{"formula": "orthorhombic silver aluminum vanadium oxide (Ag4AlVO6)", "sg": "#22", "case": "under uniaxial strain of +2% in the [010] direction", "xc": "PBE", "a-axis length [Å]": 7.815, "cell parameter along the b axis [Å]": 8.389, "c lattice constant [Å]": 18.41, "crystallographic density Dx [g cm⁻³]": 6.665, "mean nearest-neighbour (NN) spacing [Å]": 1.986, "shortest center-to-vertex distance in the V coordination polyhedron [Å]": 1.842}
{"formula": "hexagonal Ca-Mg-Y compound CaMg4Y", "sg": "#187", "case": "ε_biax = +0.8% in the (0001) plane", "xc": "PBEsol", "a-axis length [Å]": 6.143, "c lattice constant [Å]": 9.775, "crystallographic density Dx [g cm⁻³]": 2.352, "mean nearest-neighbour (NN) spacing [Å]": 3.179, "shortest center-to-vertex distance in the Y coordination polyhedron [Å]": 3.540, "maximum first-shell Y–neighbour separation r_max [Å]": 3.764}
{"formula": "orthorhombic lanthanum yttrium aluminum oxide (LaYAl2O6)", "sg": "#44", "case": "under uniaxial strain of -3% in the [001] direction", "xc": "PBEsol", "a-axis length [Å]": 5.307, "cell parameter along the b axis [Å]": 7.557, "c lattice constant [Å]": 5.151, "crystallographic density Dx [g cm⁻³]": 6.073, "mean nearest-neighbour (NN) spacing [Å]": 1.963, "shortest center-to-vertex distance in the Al coordination polyhedron [Å]": 1.871}
{"formula": "orthorhombic ordered Ta0.5Nb0.5P", "sg": "#44", "case": "under uniaxial strain of -0.5% in the [100] direction", "xc": "PBE", "a-axis length [Å]": 3.316, "cell parameter along the b axis [Å]": 3.355, "c lattice constant [Å]": 11.45, "crystallographic density Dx [g cm⁻³]": 8.756, "mean nearest-neighbour (NN) spacing [Å]": 2.537, "shortest center-to-vertex distance in the Nb coordination polyhedron [Å]": 2.533}